Simulation summary

crystal	space group	case	method	remark	result
SnGe	P-3m1, trigonal	antimony replacing germanium (SbGe), 1 in 18	rVV10	-	density of states N(E) averaged over approximately EF ± 0.4 eV 0.261 states/eV per atom
EuPd2Si2	I4/mmm, tetragonal	(100) surface plane, 4.2 Å film	PW91	doubtful	density of states N(E) averaged over approximately EF ± 0.2 eV 0.748 states/eV per atom; spin polarisation near the Fermi level -1.79 %
ThN	-	(001) surface slab, about 13 Å thick, with Hf for the outermost Th	DFT-r2SCAN	doubtful	electron work function 2.57 eV
Sn3SSe2	P-3m1	-	DFT-PBEsol	-	lattice parameter a 4.156 Å; cell parameter along the c axis 10.17 Å; volumetric mass density 5.962 g/cm³; average nearest-neighbor distance 2.924 Å; closest atom–atom distance 2.884 Å
Zr3TiCo4Sb4	P-43m, cubic	-	DFT-r2SCAN	-	ΔEf -0.74 eV/atom
Mg2LaNi	Cmcm, orthorhombic	(001) surface plane, 16.5 Å film	DFT-PBEsol	-	electron work function 3.30 eV
Na3Hg	I4/mmm, tetragonal	-	DFT-PBEsol	-	density of states N(E) averaged over approximately EF ± 0.4 eV 0.428 states/eV per atom
GeSi2N4	Imma	-	DFT-PBE	-	lattice parameter a 5.623 Å; cell length b 5.642 Å; cell parameter along the c axis 7.966 Å
NaLiNb2O6	R3, rhombohedral	-	DFT-PBEsol	-	E_mix (ref. LiNbO3 and NaNbO3, both R3c) 16.64 meV/atom
B2 CoAl	Pm-3m, cubic	neutral cobalt monovacancy (VCo), 32-atom cell, Al-rich	MACE-MPA-0 (machine-learned potential)	-	formation energy E_f 0.05 eV
Co	Fd-3m, cubic	(111) surface plane, 13.2 Å film	DFT-PBE	-	average nearest-neighbor distance 2.393 Å; slab thickness d between the centres of the outermost atoms 11.21 Å; closest atom–atom distance 2.255 Å
TiWAgCu2	I4mm, tetragonal	(110) surface plane, 7.7 Å film	DFT-r2SCAN	-	surface energy 1.84 J m⁻²